Calculated properties

Task: estimate the r2SCAN-L result for Hf substituting for Nb in NbIr [P4/mmm] (1 in 16).
Answer: density of electronic states g(E) within roughly 0.4 eV on either side of the Fermi level 0.829 states/eV per atom

Q: What does r2SCAN+D3(BJ) give for ZrSnS3Te [Cm]?
A: The a is 6.479 angstrom, the b-axis lattice constant is 3.738 angstrom, the length of lattice vector c is 12.38 angstrom, the mass per unit volume is 4.805 g/cm3, the mean nearest-neighbor separation is 2.624 angstrom and the mean nearest-neighbour (NN) distance of tin for a coordination number of 6 is 2.593 angstrom.

Task: estimate the r2SCAN+SOC result for the point defect Zr_Ca in CaC6 [P63/mmc] (1 out of 8).
Answer: density of electronic states g(E) within roughly 0.4 eV on either side of the Fermi level 0.176 states/eV per atom

Q: What does MGGAC give for a TiTaNb(100) slab [I4mm] (film thickness 4.9 Å)?
A: The density of electronic states g(E) within roughly 0.2 eV on either side of the Fermi level is 0.999 states/eV per atom.

Task: estimate the DFT-r2SCAN result for LaPtAuGa2 [P4/nmm].
Answer: enthalpy of formation -0.9 eV/atom

Q: What does DFT-r2SCAN give for the (110) surface of CaZnP [C2/m] (11.2 Å film)?
A: The surface energy per unit area is 1.2 J/m^2.

Q: What does DFT-HSE06 give for TaNiGe [Pnma] (remark: doubtful: it includes the strain energy of another functional's geometry)?
A: The enthalpy of formation is -0.5 eV/atom.

Q: What does DFT-r2SCAN give for the point defect V_Ba⁰ in NaBa3IrO6 [R-3c] (simulation box of 44 atoms)?
A: The spin polarization ratio near the Fermi energy is -93.58 %.